Simulation summary

According to PBEsol at r2SCAN's lattice, Sb on Si's site next to interstitial C in diamond cubic Si in Fd-3m (charge -1, Cs symmetry, local vibrational mode: the 2nd highest of 3) has a harmonic vibrational frequency (64-site supercell, single k-point) of 817 cm⁻¹.
At the PBEsol level, the band of the umbrella of CH3 bonded to Si (one mode per cell) at the reacting site after the step O-H* + SiMe2(NMe2)2 → O-SiMe(NMe2)2* + CH4 on Q³ α-cristobalite SiO2(101) surface (4.9 SiOH nm⁻²) (cell area 1.6 nm²) (remark: such values missed their lab check in r2SCAN+rVV10; the product may have lower forms) shows a harmonic frequency ω of 1223 cm⁻¹.
At the rev-vdW-DF2 level, the band of the bend of CH bonded to two C and Hf (mixed with the C-C stretch of CH bonded to two C and Hf; the highest in wavenumber of 8 such; one mode per cell) at the reacting site after the step O-H* + Hf(MeCp)2Me(OMe) → O-Hf(MeCp)2(OMe)* + CH4 on hydroxylated α-Al2O3(0001), with 15.3 bridging OH per nm² (1.4 nm² cell) (remark: such values missed their lab check in r2SCAN+rVV10; the product may have lower forms) shows a harmonic frequency ω of 1407 cm⁻¹.
According to r2SCAN, F on O's site next to interstitial H in HfSiO4 in I41/amd (charge 0, C1 symmetry, local vibrational mode: the 2nd highest of 4, a bend or wag of H across its bond to Si) has a harmonic frequency ω of 1391 cm⁻¹ and a harmonic vibrational frequency (96-site supercell, single k-point) of 1391 cm⁻¹.
At the ωB97X-D3(BJ) level, gaseous MgBr(OH)⁺ (doublet, cation of: bromo(hydroxo)magnesium) shows an ω_1 (harmonic, 6 modes in ascending order) of 186 cm⁻¹, an ω_2 (harmonic, 6 modes in ascending order) of 232 cm⁻¹, an ω_3 (harmonic, 6 modes in ascending order) of 341 cm⁻¹, an ω_4 (harmonic, 6 modes in ascending order) of 481 cm⁻¹, an ω_5 (harmonic, 6 modes in ascending order) of 689 cm⁻¹ and an ω_6 (harmonic, 6 modes in ascending order) of 3898 cm⁻¹.
According to PBEsol, the band of the Ru-S stretch of S bonded to C and three Ru (mixed with the skeletal bend at Ru bonded to 9 Ru and S; skeletal bend at S bonded to C and three Ru; the higher in wavenumber of 2 such; one mode per cell) at the reacting site after the step EtSH → SEt* + H* (EtSH dissociates at a bond to H) on adsorbate-free Ru(0001) (cell area 1.0 nm²) (remark: such values missed their lab check in r2SCAN+rVV10; the product may have lower forms) has a harmonic frequency ω of 387 cm⁻¹.
According to PBEsol, the band of the rock of CH3 bonded to N (mixed with the antisymmetric deformation of CH3 bonded to N; the highest in wavenumber of 4 such; one mode per cell) at the reacting site after the step N-H* + SiMe2(NMe2)2 → N-SiMe2(NMe2)* + HNMe2 on β-Si3N4(0001) with NH2 and NH coverages of 6.0 and 6.0 nm⁻² (cell area 1.5 nm²) (remark: such values missed their lab check in r2SCAN+rVV10; the product may have lower forms) has a harmonic frequency ω of 1248 cm⁻¹.
At the HSE06 at r2SCAN's lattice level, a nearest-neighbor H_i–Li_Ga pair in monoclinic gallia (charge +1, at a 4-fold site of Ga, Cs symmetry, local vibrational mode: the 2nd highest of 2 found about its light atoms, a bend or wag of H across its bond to O) (remark: further local modes may be missing) shows a harmonic frequency ω of 887 cm⁻¹.
At the r2SCAN level, a nearest-neighbor O_i–C_i pair in 4H-silicon carbide (4H polytype, charge +2, Cs symmetry, local vibrational mode: the highest of 6 found about its light atoms, mainly a stretch of C-C) (remark: further local modes may be missing) shows a harmonic frequency ω of 1514 cm⁻¹, an ω_harm (¹²C → ¹³C at the defect's C) of 1474 cm⁻¹ and a wavenumber ν̃ in the harmonic approximation (C-13 replacing one C-12 atom 1.39 Å away from the defect's C) of 1498 cm⁻¹.
According to r2SCAN+rVV10, the band of the Si-Si stretch of SiH3 bonded to Si (mixed with the motion of the slab's own bonds; one mode per cell) at the reacting site after the step SiH4(g) → SiH3* + H* (at the two atoms of one dimer (bare Si and bare Si)) on clean Si0.25Ge0.75(001)-2×1 (cell area 2.5 nm²) (remark: the product may have lower forms) has a harmonic frequency ω of 466 cm⁻¹.
At the RPBE level, a nearest-neighbor Ta_W–N_Se pair in 2H-tungsten diselenide (2H polytype, at the measured lattice, charge -1, Cs symmetry, local vibrational mode: the 2nd highest of 4) shows a harmonic frequency ω of 566 cm⁻¹.
According to ωB97X-D3(BJ), gaseous CdBr2⁻ (doublet, anion of: cadmium dibromide) has an ω_1 (harmonic, 3 modes in ascending order) of 49 cm⁻¹, an ω_2 (harmonic, 3 modes in ascending order) of 170 cm⁻¹ and an ω_3 (harmonic, 3 modes in ascending order) of 192 cm⁻¹.
According to ωB97X-D3(BJ), gaseous GaF3⁻ (doublet, anion of: gallium trifluoride) has an ω_1 (harmonic, 6 modes in ascending order) of 176 cm⁻¹, an ω_2 (harmonic, 6 modes in ascending order) of 178 cm⁻¹, an ω_3 (harmonic, 6 modes in ascending order) of 225 cm⁻¹, an ω_4 (harmonic, 6 modes in ascending order) of 551 cm⁻¹, an ω_5 (harmonic, 6 modes in ascending order) of 560 cm⁻¹ and an ω_6 (harmonic, 6 modes in ascending order) of 561 cm⁻¹.
At the r2SCAN level, C on P's site next to interstitial H in zinc-blende InP in F-43m (charge 0, C3v symmetry, local vibrational mode: the 3rd highest of 4, 2-fold degenerate) shows a harmonic frequency ω of 518 cm⁻¹, a harmonic vibrational frequency (64-site supercell, single k-point) of 516 cm⁻¹, a harmonic vibrational frequency of the deuterated defect (H → D) of 432 cm⁻¹ and an ω_harm (¹²C → ¹³C at the defect's C) of 503 cm⁻¹.
According to r2SCAN, Si on Hf's site next to interstitial H in HfO2 in Pca21 (charge -1, C1 symmetry, local vibrational mode: the highest of 6, mainly a stretch of Si-H) has a harmonic frequency ω of 2742 cm⁻¹, a harmonic vibrational frequency of the deuterated defect (H → D) of 1971 cm⁻¹ and a harmonic vibrational frequency with silicon-30 substituted for the defect's silicon-28 atom of 2739 cm⁻¹.
At the PBEsol level, the band of the symmetric Mo-O stretch of O bonded to Mo (one mode per cell) at the reacting site after the step O-H* + MoO2Cl2 → O-MoO2Cl* + HCl on (OH + H)/Ge(100)-(2×1) with one pair on every dimer and all pairs oriented alike along the row (cell area 1.3 nm²) (remark: the product may have lower forms) shows a harmonic frequency ω of 976 cm⁻¹.